Simulation summary

a mean-field microkinetic model on r2SCAN+rVV10//rev-vdW-DF2 (worse than guessing on published processes) gives thermal ALD of Ti5Si3 on Si/Ti-terminated Ti5Si3(0001) from Ti(C6H6)2, then SiH4 (doses: 10 Pa for 2 s then 100 Pa for 10 s, with 5 s purges) (remark: this model missed its lab check; growth from the precursor alone may be false; the model has no sink for the precursor's carbon, so any that stays limits growth; no growth of Ti5Si3, with solid SiC favoured; that may be false, as this functional puts deposition too far uphill) a net Si growth per cycle (300 °C) of 0.00 atoms/nm², a net Ti growth per cycle (300 °C) of 0.00 atoms/nm², a net Si growth per cycle (400 °C) of 0.00 atoms/nm² and a net Ti growth per cycle (400 °C) of 0.00 atoms/nm².

a mean-field microkinetic model on RPBE//rev-vdW-DF2 (worse than guessing on published processes) predicts that a three-step thermal ALD process for TiSi2 with a Ti(CH3)Cl3 dose, a Si2Cl6 dose and a H2 dose, in that order, on Si/Ti-terminated C54-TiSi2(131) (cell axes a < b < c) (doses: 10 Pa for 2 s then 100 Pa for 10 s then 100 Pa for 10 s, with 5 s purges) (remark: this model missed its lab check; depends on steps whose barriers are unknown; growth from the precursor alone may be false; the model has no sink for the precursor's carbon, so any that stays limits growth; saturation is unsure, as dense layers rebuild the surface; no growth of TiSi2; that may be false, as this functional puts deposition too far uphill) has a net Si growth per cycle (300 °C) of 0.00 atoms/nm², a net Ti growth per cycle (300 °C) of 0.00 atoms/nm², a net Si growth per cycle (400 °C) of 0.00 atoms/nm² and a net Ti growth per cycle (400 °C) of 0.00 atoms/nm².

a mean-field microkinetic model on RPBE//rev-vdW-DF2 (worse than guessing on published processes) gives thermal ALD of ZrSi2 on Si-terminated ZrSi2(021) (axes c < a < b) from Zr(N(CH3)2)4, then SiH4 (doses: 10 Pa for 2 s then 100 Pa for 10 s, with 5 s purges) (remark: this model missed its lab check; growth from the precursor alone may be false; the model has no sink for the precursor's carbon, so any that stays limits growth; no growth of ZrSi2; that may be false, as this functional puts deposition too far uphill; not yet steady) a net Si growth per cycle (400 °C) of 0.025 atoms/nm² and a net Zr growth per cycle (400 °C) of 0.00 atoms/nm².